DFT results

With LAK on r2SCAN geometries, we obtain for an In atom (bonded to 5 O; 2.75 Å from the defect) at interstitial H (charge -1; as a hydroxyl; nearest metals Ga at 2.4 Å, Zn at 2.6 Å, In at 2.7 Å, Ga at 2.8 Å and In at 2.9 Å) in amorphous indium gallium zinc oxide with an atomic ratio of In:Ga:Zn = 3:2:1 (remark: such values missed their lab check, which had only other elements; a learned potential made the glass; it may ionize in a larger cell; metals trap two of the electrons, and in HSE06 such forms are almost never as stable as charge +1) a quadrupole coupling C_Q of ¹¹⁵In of -144 MHz.
With transition-state theory with Eckart tunneling on CCSD(T)//ωB97X-D3(BJ), we obtain for the abstraction reaction ScCl₃ + SiH₃ → ScCl₂ + SiH₃Cl in the gas phase (remark: not checked against measurements; in ωB97M-V at 300 °C it's limited by the products' separation, so only an upper bound; overstated, as the saddle lies below the reactants; its basis overbinds saddles with such heavy atoms, so the barrier is probably too low) a log10 of the rate constant in cm³ molecule⁻¹ s⁻¹ (100 °C, high-pressure limit) of -18.8, a log10 of the rate constant in cm³ molecule⁻¹ s⁻¹ (200 °C, high-pressure limit) of -16.9, a log10 of the rate constant in cm³ molecule⁻¹ s⁻¹ (300 °C, high-pressure limit) of -15.7 and a log10 of the rate constant in cm³ molecule⁻¹ s⁻¹ (400 °C, high-pressure limit) of -14.8.
With B2GP-PLYP-D3(BJ)//ωB97X-D3(BJ), we obtain for the gas-phase ion-pair process e⁻ + SnCl₃(NCO) → SnCl₃⁺ + NCO⁻ + e⁻ (remark: not checked against measurements) a thermochemical threshold energy at 0 K of 8.68 eV.
With PBEsol + Landauer transport, we obtain for the Co-rich antiphase boundary on (1 1 1) with displacement vector 1/2[1 0 0] in fluorite CoSi2 (remark: the same calculation in r2SCAN missed its lab check on pure metals' clean boundaries) a specific resistance of 1.45 fΩ m², a mean electron reflection probability of 54.7 % and a Landauer conductance per area of 0.3774 ×10¹⁵ S/m².
With ωB97X-D3(BJ), we obtain for gaseous CuCl2⁺ (singlet, rearranged, cation of: copper dichloride) a harmonic wavenumber (mode 2 of 3 in ascending order) of 194 cm-1 and a harmonic wavenumber (mode 3 of 3 in ascending order) of 562 cm-1.
Calculations on Ti at the (10-13)[1-210] symmetric tilt grain boundary in hcp Ru (1.5 solute atoms per nm²) with r2SCAN (remark: this method missed its lab check) yield a segregation energy from its most stable site in bulk Ru (negative if bound) (most stable site) of -0.43 eV.
Calculations on NH3 adsorbed on a full inhibitor layer of acetic acid (bound by AcOH → C2H3O2* + ½ H2; 7.4 per nm²) on clean tungsten (110) surface (1.48 nm² cell) with rev-vdW-DF2//r2SCAN+rVV10 (remark: r2SCAN+rVV10 missed its lab check on layers' densities and losses) yield a molecular adsorption energy (negative if bound) of -0.16 eV.
With r2SCAN+rVV10, we obtain for the ligand transfer F* + BCl3 → Cl* + BFCl2, which hands Cl to a top Zr atom (originally bonded to 5 F and 3 O) on fluorinated monoclinic ZrO2(-111), with 18.0 F per nm² (1.33 nm² cell) (remark: not checked against measurements; includes a rearrangement after desorption; the starting site has a lower form; the surface is metastable, as it has a lower form) a desorption energy of the gaseous product of -0.15 eV.
Calculations on AlH(CH₃)₂ adsorbed on the Al/Co termination of CoAl(110) with detailed balance with unit sticking on optB88-vdW//rev-vdW-DF2 (remark: the same calculation in rev-vdW-DF2 missed its lab check on binding energies; some starts fell apart, so it may be short-lived) yield a log10 of the desorption rate constant in s⁻¹ (200 °C) of -9.0, a log10 of the desorption rate constant in s⁻¹ (300 °C) of -4.5 and a log10 of the desorption rate constant in s⁻¹ (400 °C) of -1.4.
Calculations on Si at the coincidence interface of Ru(0001) with Si-terminated 3C-SiC(111) (one solute atom per 0.76 nm², matched at 4:3 surface cells, rotated by 30°, SiC strained by 1.4% and 1.4%) with r2SCAN (remark: not checked against measurements; an idealized interface, with no sites tried inside the SiC) yield a free-surface segregation energy from a substitutional site in bulk Ru (negative if bound) (solute on the Ru fracture surface) of -1.14 eV.
Calculations on Si replacing Hf in monoclinic hafnium dioxide (in its lowest form at each charge) with r2SCAN (remark: the supercell may bias an open shell's anisotropy; not checked against measurements) yield a lowest principal value of the elastic dipole (positive if it expands the crystal) (charge -1, Fermi level at the valence band top) of -0.8 eV, a middle principal value of the elastic dipole (positive if it expands the crystal) (charge -1, Fermi level at the valence band top) of 5.5 eV and a highest principal value of the elastic dipole (positive if it expands the crystal) (charge -1, Fermi level at the valence band top) of 8.7 eV.
With r2SCAN+rVV10, we obtain for polar orthorhombic (Pca21) Hf0.5Zr0.5O2 with Ce on 6.25% of the cation sites ((111) film at +1% biaxial strain, one quasi-random Hf15Zr15Ce2O64 cell, uniform polarization reversal with the polar and spacer layers swapping roles) (remark: not checked against measurements) an energy of the reversed state relative to the start, with the dopants left in place of 0.0 meV per formula unit, a spontaneous polarization (half the charge switched along c) of 49.2 μC/cm² and a spontaneous polarization (normal to the film) of 28.3 μC/cm².
Calculations on the gas-phase dissociative ionization e⁻ + AlMe(NEt2) → Al(NEt2)⁺ + CH3 + 2 e⁻ with r2SCAN-D4//ωB97X-D3(BJ) (remark: not checked against measurements) yield a thermochemical threshold energy at 0 K of 9.11 eV.
With harmonic transition-state theory on r2SCAN+rVV10//rev-vdW-DF2, we obtain for the reaction Al(Me-amd)(C2H5)2* → Al(C2H5)2* + Me-amd* on Al-terminated θ-CuAl2(001) (Me-amd: N,N'-dimethylacetamidinate) (remark: the same calculation in rev-vdW-DF2 missed its lab check on barriers; a lower path, on which other bonds change too, may exist; DFT didn't follow the whole path) a log10 of the forward rate constant in s⁻¹ (200 °C) of -2.8, a log10 of the forward rate constant in s⁻¹ (300 °C) of 0.1, a log10 of the forward rate constant in s⁻¹ (400 °C) of 2.2, a log10 of the backward rate constant in s⁻¹ (300 °C, per site at unit coverages) of 0.7 and a log10 of the reaction probability per collision from the gas (300 °C) of -4.7.
Calculations on Sc-doped layered hexagonal AlN (16.7% of cation sites, layers held flat) (clamped to the wurtzite phase's (0001) plane at 0% biaxial strain, one quasi-random Al40Sc8N48 cell) with r2SCAN (remark: the same calculation in HSE06 missed its lab check) yield a calculated band gap (counting any defect levels) of 2.4 eV.
Calculations on H at a vacancy trap on the C sublattice of NbC (niobium(IV) carbide) (Fm3̄m) with r2SCAN+rVV10 on rescaled r2SCAN geometries (remark: not checked against measurements) yield a log10 of the vacancies per host atom needed to trap half of the H (100 °C) of -29.0, a log10 of the vacancies per host atom needed to trap half of the H (400 °C) of -16.1 and a log10 of the vacancies per host atom needed to trap half of the H (800 °C) of -10.1.
Calculations on Si–O bond rupture in Si(OH)₂F-OH on reaction with H₃PO₄ in aqueous medium (3 further explicit waters, etchant at 1 mol/L, associative path) with ωB97M-V/SMD//B3LYP-D4 (remark: this method missed its lab check) yield a gas-phase electronic part of the Gibbs energy barrier at 25 °C of -138.1 kJ/mol, a continuum solvation part of the Gibbs energy barrier at 25 °C of 106.7 kJ/mol, a zero-point part of the Gibbs energy barrier at 25 °C of 14.1 kJ/mol, a thermal enthalpy part of the Gibbs energy barrier at 25 °C of -4.4 kJ/mol and an entropic (-TΔS) part of the Gibbs energy barrier at 25 °C of 63.3 kJ/mol.
With HSE06 on r2SCAN geometries, we obtain for an O atom (bonded to 3 In and 1 Ga at 1.85 to 2.36 Å) in amorphous indium gallium zinc oxide with an atomic ratio of In:Ga:Zn = 3:1:2 (defect-free, quenched sample 3) (remark: such values missed their lab check; a learned potential made the glass) a quadrupole coupling C_Q of ¹⁷O of -4.17 MHz.
With r2SCAN with semicore states, we obtain for an O atom (bonded to 4 In at 2.08 to 2.24 Å) in amorphous indium gallium zinc oxide with an atomic ratio of In:Ga:Zn = 10:1:1 (defect-free, quenched sample 4) (remark: such values missed their lab check; a learned potential made the glass) a quadrupole coupling C_Q of ¹⁷O of -3.31 MHz.
With LAK on r2SCAN geometries, we obtain for InAs (F-43m) with Si on 3.12% of the As sites (5.6×10²⁰ cm⁻³) (periodic array of neutral dopants, at the undoped r2SCAN+rVV10 lattice, no spin-orbit coupling) (remark: the same calculation in HSE06 missed its lab check) a rise of the absorption edge of 0.341 eV, an optical effective mass of the holes of 0.489 m_e and a unscreened plasma energy of 1.25 eV.
Calculations on an isolated neutral Cl–Ni atom pair (lowest electronic state found, relative to the separate atoms) with scalar-relativistic MP2 (remark: not checked against measurements) yield an interaction energy (0.2 Å apart) of 9028.9 eV, an interaction energy (0.25 Å apart) of 5638.2 eV, an interaction energy (0.3 Å apart) of 3668.3 eV, an interaction energy (0.35 Å apart) of 2454.9 eV, an interaction energy (0.4 Å apart) of 1703.3 eV and an interaction energy (0.45 Å apart) of 1226.1 eV.
Calculations on the reaction Si-CH3 + H2S → Si-SH + CH4 of one molecule with one Si-CH3 bond in amorphous SiCN:H with a hydrogen content of 39 at.% (simulation cell Si₃₆N₂₂C₂₈H₅₄) (at one 1.86 Å bond picked as typical, with the attacked Si bonded to 2 N and 2 C, and the leaving C to 3 H and 1 Si at angles of 110°, 111° and 112° to the bond) with PBE0-D3(BJ) on r2SCAN+rVV10 geometries (remark: barely checked against measurements; the glass is a bond-switching model; probably about 0.2 eV too low, to judge by coupled cluster on molecules) yield a transition-state energy (relative to the free gas and the empty glass) of 1.91 eV and an activation barrier (from the molecule's lowest state beside the bond) of 2.23 eV.
Calculations on Lu4NiGa12 (Im-3m) (r2SCAN structure) with LAK + Boltzmann transport with a constant relaxation time (remark: the same calculation in r2SCAN missed its lab check on Hall coefficients for a constant mean free path; the mean Hall coefficient's sign depends on the scattering that is assumed) yield an ordinary weak-field Hall coefficient at 295 K (negative if electron-like) of -7.72 ×10⁻¹⁰ m³/C.
With LAK on r2SCAN geometries, we obtain for an O atom (bonded to 1 In, 2 Ga and 1 Zn; 3.33 Å from the defect) at interstitial H (charge -1; as H on metal; nearest metals In at 1.8 Å, Ga at 3.0 Å, Ga at 3.0 Å, In at 3.0 Å and Zn at 3.1 Å) in InGaZnO₄ (amorphous, low density, 4.75 g/cm³) (remark: such values missed their lab check; a learned potential made the glass; usually not the lowest form at this charge) a quadrupole coupling C_Q of ¹⁷O of -3.16 MHz.
With r2SCAN+rVV10//rev-vdW-DF2, we obtain for the reaction ScHCl₂* + H* → ScCl₂* + H₂* on the Al/Sc-terminated Al₃Sc(111) surface (remark: this method puts whole depositions too far uphill) a reaction energy (each species adsorbed separately) of 0.57 eV.
With scalar-relativistic r2SCAN, we obtain for an isolated neutral Tc–Tl atom pair (lowest electronic state found) a highest occupied orbital energy (1.5 Å apart) of -4.54 eV, a highest occupied orbital energy (1.6 Å apart) of -3.95 eV, a highest occupied orbital energy (1.8 Å apart) of -4.05 eV, a highest occupied orbital energy (2 Å apart) of -4.34 eV, a highest occupied orbital energy (2.2 Å apart) of -4.22 eV and a highest occupied orbital energy (2.4 Å apart) of -3.94 eV.
Calculations on Hf₀.₅Zr₀.₅O₂:(Ga,Ta) in the polar Pca2₁ phase, on 12.5% and 12.5% of cation sites respectively (stress-free, one quasi-random Hf12Zr12Ga4Ta4O64 cell, uniform polarization reversal through the tetragonal structure) with HSE06 on r2SCAN+rVV10 geometries (remark: not checked against measurements; the tetragonal structure is distorted) yield a switching barrier of 13.2 meV per formula unit.
With PBEsol on HSE06 geometries, we obtain for Ni on Si's site in diamond cubic Si (Fd-3m) (charge -1, spin 1/2, about Cs symmetry, nucleus: Si with 1 Ni at 2.24 Å and 3 Si at 2.30 to 2.38 Å, 2.24 Å from the atom with the most spin) (remark: not the lowest state that a search found; the ground state is unsure; the isotropic part lacks core polarization) an isotropic ²⁹Si hyperfine coupling a of 7.49 MHz and an axial ²⁹Si hyperfine coupling b (A∥ = a + 2b) of 0.61 MHz.
With r2SCAN ΔSCF on r2SCAN+rVV10 geometries, we obtain for a surface Al atom (bonded to 3 O, and to N of the adsorbate; 0.3 Å above the adsorbate-free surface's top heavy atom; one of 2 alike) beside intact adsorbed SiMe2(NMe2)2 on bare α-Al2O3(0001) (coverage 0.73 per nm²) (remark: its lab check passed, but had no case like this; at best metastable, as a reacted form is lower) a core-level Al 2p3/2 binding-energy shift (relative to the substrate's own line) of -0.40 eV, an initial-state part of the Al 2p3/2 shift (relative to the substrate's own line) of -0.63 eV and a final-state (screening) part of the Al 2p3/2 shift (relative to the substrate's own line) of 0.23 eV.
With ωB97M-V/SMD//B3LYP-D4, we obtain for the aqueous Si-Si bond oxidation reaction SiH₂(OH)-SiH(SiH₃)₂ + H₂O₂ (cluster model of silicon) (3 further explicit waters, etchant at 1 mol/L, multistep oxidation) (remark: this method missed its lab check) a Gibbs energy barrier at 25 °C (largest rise from the reactants or any minimum reached first) of 90.9 kJ/mol, a log10 of the Eyring rate per bond in s⁻¹ (25 °C, 1 mol/L of etchant) of -3.1 and a log10 of the second-order Eyring rate constant per bond in L mol⁻¹ s⁻¹ (25 °C, dilute limit) of -3.1.
Calculations on an isolated neutral Na–Se atom pair (lowest electronic state found, relative to the separate atoms) with scalar-relativistic MP2 (remark: not checked against measurements) yield an interaction energy (1.1 Å apart) of 39.52 eV, an interaction energy (1.2 Å apart) of 26.74 eV, an interaction energy (1.3 Å apart) of 18.44 eV, an interaction energy (1.4 Å apart) of 12.71 eV, an interaction energy (1.5 Å apart) of 8.545 eV and an interaction energy (1.6 Å apart) of 5.461 eV.
Calculations on a substitutional O atom in diamond (carbon) (charge +1, 1 unpaired electron, no free-carrier scattering, 1e20 defects/cm³) with HSE06 (partly with r2SCAN force constants) + T-matrix and Boltzmann transport (remark: the same calculation in r2SCAN missed its lab check on dopants that give free carriers; leaves out scattering by the defect's spin or reorientation; from a small supercell, whose images affect the defect strongly) yield a lattice thermal conductivity at 300 K (free paths limited by boundaries to 20 nm) of 65.8 W/(m K), a lattice thermal conductivity at 300 K (free paths limited by boundaries to 100 nm) of 187 W/(m K) and a lattice thermal conductivity at 300 K (free paths limited by boundaries to 1000 nm) of 443 W/(m K).